Calculated properties

| Compound | Symmetry | Case | Functional | Cleaving energy [J m-2] |
|---|---|---|---|---|
| HfZrSe4 | C2/m | sheet, 2 layers | LDA | 0.3 |
| 3R-MoTe2 | - | isolated sheet, 4 layers thick | rVV10 | 0.5 |